DFT-HSE06 predicts that H_i near a-SiO2 on β-Ga2O3(-201) (1.6 Å from interface 2 in a-SiO2, bonded to 1 O for q = +1 and to 1 Ga for q = -1) (remark: one site in one model; its depth differs with its charge; this method missed its lab check) has a charge transition level (CTL) +1/-1 with the β-Ga2O3 VBM set to zero of 4.11 eV, a transition level below conduction band of β-Ga2O3 (+1/-1) of 0.08 eV, an ε(+1/-1) − E_VBM, a-SiO2 of 4.52 eV and a separation between the amorphous SiO2 conduction-band edge and the +1/-1 trap level, EC − Et of 2.95 eV.